First-principles data

At the hybrid DFT (HSE06) level, orthorhombic KV(HPO3)2 (Cmc2_1) shows a calculated lowest direct bandgap of 2.95 eV.

According to hybrid DFT (HSE06), monoclinic AgB2PO6 (C2/c) has a calculated lowest direct bandgap of 3.90 eV and a calculated band gap including spin-orbit coupling of 3.78 eV.

At the hybrid DFT (HSE06) level, tetragonal ordered Mg0.4Cd0.2Zn0.4Te (I-4m2) shows a calculated lowest direct bandgap of 2.32 eV, a calculated band gap including spin-orbit coupling of 2.03 eV and a calculated Eg^dir (with SOC) of 2.03 eV.

According to hybrid DFT (HSE06), orthorhombic Cu2ZnO3 (Pmmn) has a calculated lowest direct bandgap of 3.67 eV.